| Formula | Symmetry | Method | Calculated blueshift of the absorption onset from the bandgap [eV] | Optical absorption edge at 10 μm⁻¹ (direct transitions only) [eV] | Direct absorption coefficient at 589 nm [per μm] | Ideal solar cell efficiency for a 0.5 μm thick absorber with direct absorption only [%] |
|---|---|---|---|---|---|---|
| Na2UI6 | R-3 | r2SCAN+rVV10 shifted to the HSE06 gap | 0.13 | 3.56 | 0.00 | 3.3 |